{"formula": "BaPuTi2O6", "sg": "Pmmm", "xc": "r2SCAN+U", "calculated band gap [eV]": 0.0}